copper (Cu) (#225), (111) cleavage with Al replacing Cu atoms at the fracture plane, 4.52 Al atoms/nm² (1 per 4 primitive surface cells), charge-neutral supercell, cleaved between atomic layers 2.06 Å apart
functional: RPBE on rescaled r2SCAN geometries
remark: the same calculation in r2SCAN missed its lab check
relaxed ΔW_sep per Al atom (bulk-to-surface E_seg, negative if embrittling): -0.08 eV
change in relaxed work of separation ΔW_sep/W_sep,0 relative to the pure crystal: -2.6 %